Computed values

NaTaI6 (space group C2/m, #12), biaxially strained by -2% in the (010) plane
functional: HSE06+D3
theoretical band-gap energy: 1.70 eV

RhNiCu2Al4 (space group Amm2, #38)
functional: HSE06
theoretical band-gap energy: 0.00 eV

ZrTaSe2Te2 (space group P-3m1)
functional: rVV10
theoretical band-gap energy: 0.00 eV

Mn3Ge (space group Pm-3m, #221), uniaxial strain ε = +3% along [001]
functional: PBEsol+DMFT
theoretical band-gap energy: 0.00 eV
experimental value: unstrained Mn3Ge (phase not stated): band gap 0 eV (a metal, no gap)